Within DFT (LDA), a substitutional arsenic impurity at the germanium site (As_Ge) in CaAl₃Ge (P1) (dopant: As, 11.1%) is found to have an electronic density of states near the Fermi level (within about 0.4 eV) of 0.420 states/eV per atom.
Within r²SCAN+rVV10+SOC, a neutral Al-on-Ti antisite in TiW2Mo4Al (R-3m) (32-atom cell) is found to have an electronic density of states near the Fermi level (within about 0.4 eV) of 0.782 states/eV per atom.
A substitutional zirconium impurity at the hafnium site (Zr_Hf) in HfMoN (P4/nmm) (dopant: Zr, 12.5%) was studied in r²SCAN+SOC, where its electronic density of states near the Fermi level (within about 0.4 eV) equals 0.383 states/eV per atom.
Neutral antisite aluminum on the germanium sublattice (Al_Ge) in Co₂AlGe (Fm3̄m) (supercell of 32 atoms) was studied in DFT-PBEsol, where its electronic density of states near the Fermi level (within about 0.4 eV) equals 0.505 states/eV per atom, its spin polarisation near the Fermi level equals 20.18 %, its total magnetic moment per cell equals 8.508 μB and its largest local magnetic moment (spin contribution) equals 0.577 μB.
Within DFT (r2SCAN), ScZrS (P4/nmm) is found to have an electronic density of states near the Fermi level (within about 0.4 eV) of 0.764 states/eV per atom.
Within vdW-DF3-opt1, La2Zn3InAl4 (P-4m2) is found to have an electronic density of states near the Fermi level (within about 0.4 eV) of 0.284 states/eV per atom.
Within hybrid DFT (HSE06), a substitutional palladium impurity at the aluminum site (Pd_Al) in G-phase MnAl₁₂ (site fraction 1/24) is found to have an electronic density of states near the Fermi level (within about 0.4 eV) of 0.292 states/eV per atom.
rhombohedral Bi (R3̄m) was studied in DFT (r2SCAN) (remark: doubtful), where its electronic density of states near the Fermi level (within about 0.4 eV) equals 0.135 states/eV per atom.
Within GAM, a neutral oxygen interstitial defect (Oᵢ) in Ca₃Mg₃In₈ (C2/m) (supercell of 28 atoms) is found to have an electronic density of states near the Fermi level (within about 0.4 eV) of 0.391 states/eV per atom.
Within DFT-PBEsol, NbMnRu₂ (C2/m) is found to have an electronic density of states near the Fermi level (within about 0.4 eV) of 0.664 states/eV per atom, a spin polarisation near the Fermi level of 24.16 % and a largest local magnetic moment (spin contribution) of 3.279 μB.
A neutral carbon interstitial defect (Cᵢ) in La₂H₅ (I4₁/amd) (supercell of 28 atoms) was studied in DFT (r2SCAN), where its electronic density of states near the Fermi level (within about 0.4 eV) equals 0.023 states/eV per atom.
Within DFT (r2SCAN), a substitutional cadmium impurity at the aluminum site (Cd_Al) in Sc₃RhAl₃Si₂ (P6̄2m) (site fraction 1/9) is found to have an electronic density of states near the Fermi level (within about 0.4 eV) of 0.309 states/eV per atom.
A neutral carbon interstitial defect (Cᵢ) in Mg₄YCu₂ (R3̄m) (supercell of 28 atoms) was studied in optB88-vdW, where its electronic density of states near the Fermi level (within about 0.4 eV) equals 0.394 states/eV per atom.
Within HSE12s, Ir2CoNiRh2Al8 (Imm2) is found to have an electronic density of states near the Fermi level (within about 0.4 eV) of 0.298 states/eV per atom and an alloy formation enthalpy from the Amm2 parent compounds IrCoRhAl₄ and IrNiRhAl₄ of -1.093 meV atom⁻¹.
Within rVV10, a neutral Zn-on-Bi antisite in Ti6ZnBi (Pm-3) (32-atom cell) is found to have an electronic density of states near the Fermi level (within about 0.4 eV) of 1.410 states/eV per atom.
CaIr4Si2 (P42/mnm) was studied in rev-vdW-DF2, where its electronic density of states near the Fermi level (within about 0.4 eV) equals 0.636 states/eV per atom.
A substitutional bismuth impurity at the germanium site (Bi_Ge) (site 2 of 2) in Zn₃Ga₂Ge₃N₈ (Cmm2) (site fraction 1/6) was studied in DFT (r2SCAN), where its electronic density of states near the Fermi level (within about 0.4 eV) equals 0.087 states/eV per atom.
Ta2Ru5Co (P4/mmm) was studied in DFT-PBEsol, where its electronic density of states near the Fermi level (within about 0.4 eV) equals 1.116 states/eV per atom.
Neutral antisite titanium on the hafnium sublattice (Ti_Hf) (next to 6 N) in Hf₃Ti₂C₂N₃ (R3̄m) (supercell of 40 atoms) was studied in GAM, where its electronic density of states near the Fermi level (within about 0.4 eV) equals 0.319 states/eV per atom.
Within TASK, a substitutional hafnium impurity at the scandium site (Hf_Sc) (14-fold site) in Sc₃Rh₄Zn (R3̄m) (site fraction 1/12) is found to have an electronic density of states near the Fermi level (within about 0.4 eV) of 0.264 states/eV per atom.
Within DFT (r2SCAN), a substitutional gallium impurity at the aluminum site (Ga_Al) (site 1 of 2) in CuAl₃ (I4/mmm) (site fraction 1/24) is found to have an electronic density of states near the Fermi level (within about 0.4 eV) of 0.350 states/eV per atom.
Y substituting for Nb in A15 Nb3Al (Pm-3n) (1 in 24) was studied in DFT-PBEsol, where its electronic density of states near the Fermi level (within about 0.4 eV) equals 1.197 states/eV per atom.
A substitutional gallium impurity at the lead site (Ga_Pb) in MgRuPb₂O₆ (C2/m) (site fraction 1/6) was studied in r²SCAN+rVV10, where its electronic density of states near the Fermi level (within about 0.4 eV) equals 0.179 states/eV per atom, its spin polarisation near the Fermi level equals 31.42 %, its total magnetic moment per cell equals 6.999 μB and its largest local magnetic moment (spin contribution) equals 1.563 μB.
A substitutional gold impurity at the copper site (Au_Cu) (site 2 of 3) in Y₆CoCu₅ (C2/m) (site fraction 1/10) was studied in AM05, where its electronic density of states near the Fermi level (within about 0.4 eV) equals 0.732 states/eV per atom.